Cs₂PSe₅ (P1̄); r2SCAN+rVV10; field gradient Vzz (P): 3.23 ×10²¹ V/m²; field gradient's asymmetry (P): 0.47
MnTmO₃ (P6₃cm); r2SCAN+U; other spins edge below the valence band top: 0.49 eV; other spins edge above the conduction band bottom: 0.61 eV
Ga₂Ni₃Te₂ (R3̄m); r²SCAN; volume: 20 Å³/atom
C₃₀H₁₆Cl₂CuN₄O₄ (P1̄); r2SCAN+rVV10; calculated band gap: 1.4 eV
Ni2CoSe4 (C2/m); r²SCAN; magnetic moment: 0.0 μB/atom
Sn₂CuLa₆ (P6̄2m); r²SCAN; magnetisation: 0.058 T; spin polarisation at Fermi level: 52 %
GaZn₂SrSi (I4mm); r²SCAN; resistivity times mean free path along worst axis: 30.3 ×10⁻¹⁶ Ω m²
Cu₂ThGe₂ (I4/mmm); r²SCAN; mean Bader basin volume (Th): 22.4 Å³; mean Bader basin volume (Cu): 13.9 Å³; mean Bader basin volume (Ge): 18.8 Å³
Sc3Pd7Si4 (C2/m); r²SCAN; absorption of a small sphere in water (400 to 700 nm): 17 μm²/μm³; absorption of a small sphere in water (700 to 1350 nm): 5.9 μm²/μm³
PuMg₂N₃ (Pnma); r²SCAN; hole mass (along b): 0.88 m_e; hole mass (along c): 22 m_e; hole mass (along a): 35 m_e
LiBF₄·H₂O (Pnna); r²SCAN; formation energy: -2.5 eV/atom
Mg2Ag2Ga (C2/m); r²SCAN; elastic constant (C11): 136 GPa; elastic constant (C12): 36.8 GPa; elastic constant (C13): 54.4 GPa; elastic constant (C22): 106 GPa; elastic constant (C23): 42.1 GPa; elastic constant (C33): 133 GPa
V₂PbSr₂O₈ (R3m); r²SCAN; volume: 14 Å³/atom
Pt₉Sc₅Si₇ (P6̄); r²SCAN (remark: metallic, and in good metals electrons carry most of the heat); bulk over shear modulus: 2.14; longitudinal sound speed: 5.16 km/s; transverse sound speed: 2.77 km/s; mean sound speed: 3.09 km/s; Debye temperature: 365 K; minimum lattice thermal conductivity: 0.94 W/(m K)
MoAl5 (R-3c); r²SCAN (remark: metallic, and in good metals electrons carry most of the heat); electronic thermal conductivity by Wiedemann Franz at 300 K: 36 W/(m K); bulk over shear modulus: 1.34; longitudinal sound speed: 7.91 km/s; transverse sound speed: 4.84 km/s; mean sound speed: 5.34 km/s; Debye temperature: 643 K; minimum lattice thermal conductivity: 1.6 W/(m K)
Fe₁₂Zr₂P₇ (P6̄); r²SCAN; mean Bader basin volume (Zr): 12.7 Å³; mean Bader basin volume (Fe): 10.2 Å³; mean Bader basin volume (P): 14.1 Å³
W₂Sr₃N₆ (I4/mmm); r²SCAN; interband ε2 (0.5 eV): 0.10; interband ε2 (0.75 eV): 0.08; interband ε2 (1 eV): 0.44; interband ε2 (1.25 eV): 2.5; interband ε2 (1.5 eV): 3.2; interband ε2 (2 eV): 3.5
Pd₂HfCa (P4/mmm); r²SCAN; states at the Fermi level per eV per atom of its element (Ca 3d): 0.45; states at the Fermi level per eV per atom of its element (Hf 5d): 0.89; states at the Fermi level per eV per atom of its element (Pd 4d): 0.16
Rh₂CeB₂C (I4/mmm); r²SCAN; reflectance (450 nm): 48 %; reflectance (550 nm): 54 %; reflectance (633 nm): 56 %; reflectance (650 nm): 57 %
KRbP₃ (Fmmm); HSE; calculated least direct gap: 1.31 eV; calculated band gap with spin-orbit coupling: 1.31 eV
InCoHf₃ (P2₁/m); r²SCAN; states at the Fermi level per eV per atom of its element (Hf 5d): 0.70; states at the Fermi level per eV per atom of its element (Co 3d): 0.61; states at the Fermi level per eV per atom of its element (In 5s): 0.047; states at the Fermi level per eV per atom of its element (In 5p): 0.42
Rb₄Th₂P₆Se₁₈ (P1̄); HSE; calculated least direct gap: 2.39 eV; calculated band gap with spin-orbit coupling: 2.32 eV; calculated least direct gap with spin-orbit coupling: 2.38 eV
Ni₇V₃ (C2/m); r²SCAN; volume: 11 Å³/atom
ZnIr₂Co (R3m); r²SCAN; field gradient Vzz (Co): -3.50 ×10²¹ V/m²; field gradient's asymmetry (Co): 0.00; quadrupole coupling size (Co): 35.5 MHz; highest NQR line (Co): 7.61 MHz; field gradient Vzz (Zn): -5.86 ×10²¹ V/m²; field gradient's asymmetry (Zn): 0.00
In₄HgP₄S (R3m); r2SCAN+rVV10; electrons per atom (filled shells, Hg 5d): 9.9; band centre from the valence band top (filled shells, Hg 5d): -6.63 eV; electrons per atom (filled shells, In 5s): 1.0; band centre from the valence band top (filled shells, In 5s): -6.11 eV; electrons per atom (filled shells, In 5p): 1.7; electrons per atom (filled shells, P 3p): 3.9
ZrZnLa₂O₆ (R3̄); r2SCAN shifted to the HSE06 gap; onset of direct absorption at 1 per μm: 5.75 eV; calculated onset above band gap: 0.04 eV; onset of direct absorption at 10 per μm: 6.07 eV; direct absorption at 589 nm: 0.00 per μm; efficiency of an ideal solar cell 0.5 μm thick by direct absorption: 0.0 %
Rb2Sb2OF10 (P21/c); r²SCAN; electron mass (at 6° from [10−1]): 0.92 m_e; electron mass (across that direction): 0.84 m_e
ZnRuNiZr (Pmmm); r²SCAN; unscreened plasma energy of free electrons: 2.98 eV; least unscreened plasma energy over polarisations: 2.78 eV; lowest plasmon: 15.98 eV; sunlight absorbed by an opaque piece: 42 %; daylight through a 10 nm film: 13 %; width of hyperbolic range: 0.00 eV
BaMgInGe2 (I-4m2); r²SCAN; formation energy: -0.5 eV/atom
IrSeI (C2/m); r2SCAN + SOC; r2SCAN gap with the coupling: 0.91 eV
UBaTl₂Cl₈ (Pmmm); r2SCAN+rVV10; energy above hull: 50 meV/atom; cohesive energy: 4.00 eV/atom; density: 4.90 g/cm³; formation energy with spin-orbit coupling: -2.019 eV/atom
Ti₂C (Pnma); r²SCAN; absorption of a small sphere in water (400 to 700 nm): 13 μm²/μm³; absorption of a small sphere in water (700 to 1350 nm): 7.5 μm²/μm³